DFT results

PBEsol (partly with r²SCAN force constants) + T-matrix and Boltzmann transport run on 4H-SiC (P63mc), Sn on C's site, 4H polytype, hexagonal (h) C site, charge +1, 1 unpaired electron, no free-carrier scattering, 1e20 defects/cm³, averaged over directions (remark: the same calculation in r2SCAN missed its lab check on dopants that give free carriers; the defect's scattering is probably a little low; leaves out scattering by the defect's spin or reorientation; rough, as its electronic state depends on the k-points; sensitive to a small gap between the defect's levels) finished: loss of lattice thermal conductivity (LTC) at 300 K = 73 %, additional thermal resistivity at 300 K = 6.3 m K/kW
HSE06 (partly with r²SCAN force constants) + T-matrix and Boltzmann transport run on cubic diamond (carbon), Na_C, neutral defect with 3 unpaired electrons, concentration 1 × 10²⁰ cm⁻³ (remark: the same calculation in r2SCAN missed its lab check; leaves out scattering by the defect's spin or reorientation; from a small supercell, whose images affect the defect strongly; rough, as an atom is too loosely held to be harmonic) finished: loss of lattice thermal conductivity (LTC) at 300 K = 77 %, additional thermal resistivity at 300 K = 1.3 m K/kW